Calculated properties

## S1 Se1 W1 (space group P-3m1)
G0W0 from r2SCAN (with r2SCAN's spin-orbit coupling added) results
theoretical least direct gap by G0W0 with spin-orbit coupling: 1.85 eV
theoretical excess of the least direct gap over the band gap by G0W0 with spin-orbit coupling: 0.52 eV